DFT results

Compound; Symmetry; Case; Method; Remark; Result
SiMe3(OH) adsorbed on amorphous SiO2 with 4.1 OH per nm²; -; molecular adsorbate, areal density 0.69 nm⁻²; r2SCAN+rVV10; "one small patch, and a learned potential made the glass; the surface is metastable, as it has a lower form"; "surface distortion energy 0.09 eV; adsorbate deformation energy 0.03 eV; interaction energy of the deformed adsorbate and surface -1.25 eV; non-local van der Waals contribution to the adsorption energy -0.35 eV"
amorphous InGaZnO4 with 6.9 OH/nm²; -; "reaction O-Ti(NMe2)3* + H2O → O-Ti(NMe2)2(OH)* + HNMe2 (co-reactant's ligand exchange; following O-H* + Ti(NMe2)4 → O-Ti(NMe2)3* + HNMe2; the grafted Ti is bonded to two O of the surface), 1.16 nm² simulation cell"; transition-state theory on rev-vdW-DF2//r2SCAN+rVV10; "r2SCAN+rVV10 missed its lab check on barriers; a higher saddle may lie on the way; one patch of a glass that a learned potential made; the products lie above the transition state"; "log10 r (r in s⁻¹ per free site), from the gas phase at 1 Torr and 200 °C 3.2; log10 r (r in s⁻¹ per free site), from the gas phase at 1 Torr and 300 °C 2.9; log10 r (r in s⁻¹ per free site), from the gas phase at 1 Torr and 400 °C 2.7; log k (base 10, s⁻¹) referenced to the adsorbed state, T = 100 °C 2.9; log k (base 10, s⁻¹) referenced to the adsorbed state, T = 200 °C 4.9; log k (base 10, s⁻¹) referenced to the adsorbed state, T = 300 °C 6.1"
Si(100)-(2×1):H with one H per dimer atom; -; (cyclopentadienyl)tris(dimethylamido)hafnium adsorbed, 1.18 nm² periodic slab model; transition-state theory on optB88-vdW//r2SCAN+rVV10; not checked against measurements; "log10 k_des (k_des in s⁻¹) for desorption of the intact molecule at 150 °C 9.8; log10 k_des (k_des in s⁻¹) for desorption of the intact molecule at 250 °C 11.6; log10 k_des (k_des in s⁻¹) for desorption of the intact molecule at 350 °C 12.7"
bare (110)-oriented molybdenum surface; -; "O atom (in ClMoO; bonded to Mo, and to 3 Mo of the surface) of reacted MoOCl4 (split into ClMoO (on Mo) and 3 × Cl (on Mo)), adsorbate coverage of 0.89 per nm²"; RPBE ΔSCF on r2SCAN+rVV10 geometries; "its lab check passed, but had no case like this; other products may be lower"; O 1s XPS peak position on a Fermi-referenced binding-energy scale calibrated with one measured line 530.86 eV
reaction Ru(PF3)5(g) + 5/2 O2(g) → Ru(s) + 5 POF3(g); -; -; CCSD(T) with measured sublimation enthalpies; -; change in enthalpy on reaction, ΔH, at 298 K -13.20 eV
one CO2 molecule on free-standing monolayer h-BN with a four-atom hole (one N and its three neighbours) whose 6 rim atoms are replaced by O; -; -; HSE06-D3(BJ) on r2SCAN+rVV10 geometries; r2SCAN+rVV10 missed its lab check on the few such cases measured; "adsorption energy at the physisorption minimum (negative for binding) -0.203 eV; E(in-pore minimum) − E(sheet) − E(free gas) 0.141 eV"
NMe3 adsorbed on fluorinated monoclinic HfO2(-111), with 18.3 F per nm²; -; molecular adsorbate, areal density 0.76 nm⁻²; r2SCAN+rVV10; "the surface is metastable, as it has a lower form; a bond of the surface opens"; "surface distortion energy 1.35 eV; adsorbate deformation energy 0.13 eV; interaction energy of the deformed adsorbate and surface -2.65 eV; non-local van der Waals contribution to the adsorption energy -0.48 eV"
β-Si3N4; P63/m; defect pair of hydrogen in an interstitial position and carbon substituting for nitrogen, charge-state-specific ground-state geometry; DD-r2SCAN; "the pair may not be bound; not checked against measurements"; "charge-state +2 relaxation volume, Fermi level pinned to the valence band edge 4.1 Å3; trace of the relaxation volume tensor for q = +2, EF at the CBM 8.6 Å3; sensitivity of the defect formation energy to biaxial tensile strain in the (001) plane, charge state +2, electron chemical potential at the VBM -334 meV/%; dE^f/dε under [100] uniaxial tension, charge state +2, EF = EV -96 meV/%"
rearranged, otherwise clean β-Ga2O3(010) slab with HCl adsorbed at an areal density of 10.2 nm⁻²; -; removal of one surface atom as GaCl3(g), in-plane supercell area: 1.37 nm2; RPBE//r2SCAN+rVV10; "not checked against measurements; a rebuilt layer, which a real surface needn't reach; an upper bound"; lowest-energy removal cost among the sites examined, any ligands taken off the surface 0.09 eV
TiAlN2; I41/amd; Au migration by the vacancy mechanism, an ordered alloy, on N's site, paired with a vacancy of N; r2SCAN meta-GGA; "this method missed its lab check; diffusion in real samples may be far faster"; activation energy of diffusion with equilibrium vacancies, referenced to N2 6.71 eV
Si-terminated C54 TiSi2(111) slab with Ti substituted at one Si site 4.4 Å below the surface; -; crystal axes a, b, c in order of increasing length; RPBE on rescaled rev-vdW-DF2 geometries; "the same calculation in rev-vdW-DF2 missed its lab check on pure metals; the clean surface is partly reconstructed"; substitution energy of Ti for Si relative to bulk Ti and bulk Si 0.78 eV
free-standing Hf0.5Zr0.5O2 slab (parent phase: polar orthorhombic Pca21, orientation: (101), cation layers: 5); -; clean slab, c as the polar axis, Hf layers alternating with Zr layers; HSE06 on r2SCAN+rVV10 geometries; "this method missed its lab check; it may have no barrier to the lower form; only metastable; the k-mesh can miss a band edge"; "ionization energy (IE) from the bulk VBM at the face with positive polarization charge 6.91 eV; bulk-referenced ionization potential of the negatively polarized surface 8.00 eV"